DFT results

| formula | space group | method | remark | top zone-centre optical mode [cm^-1] |
|---|---|---|---|---|
| Al3 Ni1 Ru2 U3 | P-62m, #189 | PBEsol | without LO-TO splitting | 376 |